[GW (G₀W₀@PBE)] In2SeS [P-6m2]: theoretical minimum direct band gap = 1.212 eV
[SCAN+rVV10] ZnNaCsS2 [C2/c, no. 15], uniaxial strain ε = +3% along [100]: theoretical minimum direct band gap = 2.953 eV
[rev-vdW-DF2] CClN [I4mm, no. 107], pressure: 2 GPa: theoretical minimum direct band gap = 4.663 eV
[PBEsol] MgZnSe2 [Pmc21]: theoretical minimum direct band gap = 1.820 eV